Task: estimate the WC result for FeNi2Al3 [P4/mmm].
Answer: density of states within about 0.4 eV of the Fermi energy 0.577 states/eV per atom

Task: estimate the r2SCAN+D3(BJ) result for ordered Ge0.25Sn0.75S1.25Te0.75 [P3m1].
Answer: density of states within about 0.4 eV of the Fermi energy 0.298 states/eV per atom

Q: What does DFT (PBEsol) give for SrCa2Cu9 [R-3m] ((0001) in-plane biaxial strain of -3%, no out-of-plane cell relaxation)?
A: The density of states within about 0.4 eV of the Fermi energy is 0.444 states/eV per atom, the strain energy is 17.85 meV atom⁻¹ and the average in-plane stress (tensile positive) is -5.879 GPa.

Task: estimate the DFT (r2SCAN) result for InCuO [Cmme] (at 2.5 GPa) (remark: doubtful: the average over energy may be far from the value at the Fermi level itself, and can even change the other way).
Answer: density of states within about 0.4 eV of the Fermi energy 0.199 states/eV per atom

Task: estimate the DFT (r2SCAN) result for Ru3Ag2Mn7 [P3m1] (remark: doubtful).
Answer: density of states within about 0.4 eV of the Fermi energy 0.729 states/eV per atom, spin polarization near E_F -6.96 % and highest spin magnetic moment among all atomic sites 3.496 μB

Q: What does DFT (PBEsol) give for Cu6MoO8 [Pm-3]?
A: The density of states within about 0.4 eV of the Fermi energy is 0.722 states/eV per atom.

Task: estimate the TM result for ordered PtS0.2Se0.8Te [P3m1].
Answer: density of states within about 0.4 eV of the Fermi energy 0.370 states/eV per atom

Q: What does HSE03 give for TaNb5C3Te6 [Cm] (using the TaNb5C3Se6 cell parameters)?
A: The density of states within about 0.4 eV of the Fermi energy is 0.237 states/eV per atom.

Q: What does optB88-vdW give for Ge5Te6 [R-3m] (+1% equibiaxial strain in (0001))?
A: The density of states within about 0.4 eV of the Fermi energy is 0.510 states/eV per atom.

Task: estimate the DFT (r2SCAN) result for Ba2CoPtN [P4/mmm] (at 2 GPa).
Answer: density of states within about 0.4 eV of the Fermi energy 0.327 states/eV per atom and highest spin magnetic moment among all atomic sites 1.418 μB

Q: What does DFT (r2SCAN) give for Y2Ru2O7 [Fd-3m] (-2% equibiaxial strain in (001)) (remark: doubtful: the average over energy may be far from the value at the Fermi level itself, and can even change the other way)?
A: The density of states within about 0.4 eV of the Fermi energy is 0.239 states/eV per atom.

Q: What does DFT (PBEsol) give for Pt7Ge3Si [P-6m2] (remark: doubtful: it relaxed to a cell whose proportions differ from the given one's by over 8%)?
A: The density of states within about 0.4 eV of the Fermi energy is 0.403 states/eV per atom.

Task: estimate the hybrid DFT (HSE06) result for MnCoP2 [P4/mmm] (6 GPa).
Answer: density of states within about 0.4 eV of the Fermi energy 0.407 states/eV per atom, VRH shear modulus G 103.5 GPa, aggregate Young's modulus Y (VRH) 276.4 GPa, ν_H 0.335, longitudinal sound speed in the polycrystalline material 7.575 km s⁻¹ and v_t (polycrystal) 3.777 km s⁻¹

Q: What does DFT (PBEsol) give for VMoAlGe3 [Cm]?
A: The density of states within about 0.4 eV of the Fermi energy is 0.523 states/eV per atom.

Q: What does DFT (r2SCAN) give for SnTiSe4 [P-42c] (4.5 GPa)?
A: The density of states within about 0.4 eV of the Fermi energy is 0.178 states/eV per atom.

Task: estimate the DFT (r2SCAN) result for Zr8Fe3Pt [C222] (applied [001]–[010] shear of +1.2%).
Answer: density of states within about 0.4 eV of the Fermi energy 0.967 states/eV per atom, strain energy 0.125 meV atom⁻¹ and shearing stress (τ) 0.166 GPa

Task: estimate the WC result for USn3 [P4/mmm].
Answer: density of states within about 0.4 eV of the Fermi energy 1.595 states/eV per atom and highest spin magnetic moment among all atomic sites 1.852 μB

Q: What does HSE06+D3(BJ) give for ordered TaMoS3.5Te0.5 [P3m1] (uniaxially strained by +1% along [1-100], zero transverse strain)?
A: The density of states within about 0.4 eV of the Fermi energy is 0.286 states/eV per atom.

Task: estimate the DFT (PBEsol) result for Nb5WC3N3 [P3m1] (-0.75% equibiaxial strain in (10-10)).
Answer: density of states within about 0.4 eV of the Fermi energy 0.376 states/eV per atom, strain energy 2.810 meV atom⁻¹ and average in-plane stress (tensile positive) -5.469 GPa

Q: What does DFT (LDA) give for BaMnNiAs2 [I-4m2] (parallel spin configuration)?
A: The density of states within about 0.4 eV of the Fermi energy is 0.710 states/eV per atom and the highest spin magnetic moment among all atomic sites is 0.000 μB.

Task: estimate the hybrid DFT (HSE06) result for Co2AlSi [Fm-3m] (no spin).
Answer: density of states within about 0.4 eV of the Fermi energy 0.645 states/eV per atom and energy relative to the ferromagnetically initialized state 429.1 meV per Co atom

Q: What does rev-vdW-DF2 give for W3ZrS7Te [P3m1] (-0.8% equibiaxial strain in (0001))?
A: The density of states within about 0.4 eV of the Fermi energy is 0.163 states/eV per atom, the strain energy is 2.026 meV atom⁻¹ and the average in-plane stress (tensile positive) is -1.969 GPa.

Q: What does rev-vdW-DF2 give for CaSn2Cd3O6 [P4mm] (using the CaSn2Zn3O6 cell parameters)?
A: The density of states within about 0.4 eV of the Fermi energy is 0.287 states/eV per atom.

Task: estimate the DFT (r2SCAN) result for AlTeS [P21/c] (remark: doubtful).
Answer: density of states within about 0.4 eV of the Fermi energy 0.197 states/eV per atom